SrPdRuGe2(100) surface (space group I-4m2), 6.3 Å film by r2SCAN+SOC → electron work function 3.80 eV